r2SCAN+rVV10 predicts that a surface O atom (bonded to Ti, and to Ti of the adsorbate; 0.4 Å below the adsorbate-free surface's top heavy atom) beside the adsorbed product of the step O-H* + TiI4 → O-TiI3* + HI on hydroxyl-covered anatase TiO$_2$(001) with a terminal OH density of 4.7 × 10¹⁴ cm⁻² (coverage = 0.78/nm2) (remark: the real surface's full reconstruction is left out; the product may have lower forms) has a bond distance R(O–Ti) of 1.80 Å and a bond length between surface O and adsorbate Ti of 1.82 Å.